Computed values

According to HSE06 (partly with r²SCAN force constants) + T-matrix, a Gd-on-Si substitution (Gd_Si) in β-SiC (charge -1) (remark: not checked against measurements; the defect's scattering is probably a little low; a weak resonance can come from the cell's size; from a small supercell, whose images affect the defect strongly) has a resonant frequency of phonon–defect scattering of 3.2 THz.